DFT results

| Formula | Symmetry | Case | Theory | Remark | Result |
|---|---|---|---|---|---|
| trigonal RbCrTe2O8 | P-3 | - | HSE | - | calculated band-gap energy 3.39 eV |
| rhombohedral SrLu2HfO6 | R-3 | (0001)-plane biaxial strain: +2% | GGA-PBEsol | doubtful | directionally averaged hole effective mass (harmonic mean) 1.568 m₀ |
| tetragonal AgGaTe2 | I-42d | (001)-plane biaxial strain: +0.5% | HSE | - | relative change in the (001) interplanar spacing -0.647 % |
| tetragonal Ir2HgGa | P42/mmc | - | GGA-PBEsol | - | density of states within about 0.4 eV of the Fermi energy 0.486 states/eV per atom |